First-principles data

When AlIn<sub>5</sub>P<sub>6</sub> (Pm) is calculated with HSE06, the cell volume per atom is 24.7 A^3/atom.
We ran PBEsol on Pt5Al (C2/m) and found that its cell volume per atom is 14.8 A^3/atom.
We ran EAM (force field) on PdTa<sub>2</sub> (P4/nmm) and found that its cell volume per atom is 17.4 A^3/atom.
We ran WC on InAlS2 (P-1) and found that its cell volume per atom is 23.2 A^3/atom.
When AgAu<sub>2</sub>Ca<sub>2</sub>In<sub>3</sub>Y (Amm2) is calculated with MACE-MPA-0 (machine-learned potential), the cell volume per atom is 24.2 A^3/atom.
When Cd<sub>3</sub>Mg<sub>2</sub>SSe<sub>4</sub> (Cm) is calculated with PET-MAD-S 1.6 (machine-learned potential), the cell volume per atom is 27.0 A^3/atom.
When CdInAsS (R3m) is calculated with HSE06, the cell volume per atom is 27.1 A^3/atom.
We ran MACE-MPA-0 (machine-learned potential) on MnTaTi<sub>2</sub> (P4/mmm) and found that its cell volume per atom is 15.3 A^3/atom.
When CoSe<sub>2</sub>Ti<sub>3</sub>Zr<sub>3</sub> (P-62m) is calculated with vdW-DF3-opt1, the cell volume per atom is 16.9 A^3/atom.
We ran r2SCAN on As<sub>2</sub>BaNiV (I-4m2) and found that its cell volume per atom is 21.2 A^3/atom.
We ran PBEsol on C<sub>3</sub>Mo<sub>4</sub> (R3m) and found that its cell volume per atom is 11.0 A^3/atom.
We ran PBEsol on Hf<sub>2</sub>MgZr (P4mm) and found that its cell volume per atom is 21.9 A^3/atom.